First-principles data

Q: What does optB88-vdW//r2SCAN+rVV10 give for the reaction [C4H9O3P]H* + Mo(NtBu)2(NMe2)2 → [C4H9O3P]Mo(NtBu)2(NMe2)* + HNMe2 (Mo(NtBu)2(NMe2)2 = bis(tert-butylimido)bis(dimethylamido)molybdenum) at a full inhibitor layer of butylphosphonic acid (bound by BuPO3H2 + OH* → PC4H10O3* + H2O; 3.4 per nm²) on amorphous SiO2 with 4.1 OH per nm² (1.45 nm² cell) (remark: not checked against measurements; from a constrained structure, not a true saddle; one patch of a glass that a learned potential made; the slab has a lower form)?
A: The apparent barrier (transition state vs. separated reactants) is -1.35 eV.

Task: estimate the r2SCAN+rVV10 result for the reaction N-H* + WOCl4 → N-WOCl3* + HCl on amorphous Si3N4 with 4.3 NH2 and 4.3 NH per nm² (1.16 nm² cell) (remark: this method missed its lab check on barriers; its edge-sharing tetrahedra may be unusually reactive; one patch of a glass that a learned potential made; the saddle may be that of another motion; the slab has a lower form).
Answer: apparent barrier (transition state vs. separated reactants) -0.58 eV

Q: What does rev-vdW-DF2//r2SCAN+rVV10 give for the reaction Hf(NEtMe)4 → Hf(NEtMe)3* + NEtMe* (Hf(NEtMe)4 = tetrakis(ethylmethylamido)hafnium) at a full inhibitor layer of butanal (bound by butanal → C4H7O* + ½ H2; 4.0 per nm²) on W(110) (clean surface) (supercell area of 1.48 nm²) (remark: not checked against measurements; from a constrained structure, not a true saddle; the inhibitors move aside, over an unknown barrier)?
A: The apparent barrier (transition state vs. separated reactants) is 3.77 eV, the ETS − EIS, with the adsorbed state as initial state (IS) is 4.34 eV and the ΔETS, inhibited minus uninhibited surface, each at its best site is 6.47 eV.

Q: What does rev-vdW-DF2//r2SCAN+rVV10 give for the reaction Ru(tmm)(CO)3 → Ru(tmm)(CO)2* + CO* (Ru(tmm)(CO)3 = tricarbonyl(trimethylenemethane)ruthenium) at a full inhibitor layer of acetic acid (bound by AcOH → C2H3O2* + ½ H2; 7.6 per nm²), less one molecule per cell, on Ru(0001) (clean surface) (supercell area of 1.57 nm²) (remark: not checked against measurements; from a constrained structure, not a true saddle; the inhibitors move aside, over an unknown barrier)?
A: The apparent barrier (transition state vs. separated reactants) is 2.81 eV, the ETS − EIS, with the adsorbed state as initial state (IS) is 3.13 eV and the ΔETS, inhibited minus uninhibited surface, each at its best site is 6.15 eV.